First-principles data

Compound; Symmetry; Theory; Result
Cu2TiGa; Fm-3m; DFT-r2SCAN; "interband ε2 (0.5 eV) 3.3; interband ε2 (0.75 eV) 11; interband ε2 (1 eV) 17; interband ε2 (1.25 eV) 17; interband ε2 (1.5 eV) 19; interband ε2 (2 eV) 11"
Ca3B2N4; Immm; DFT-r2SCAN; distance to the next valence band 0.79 eV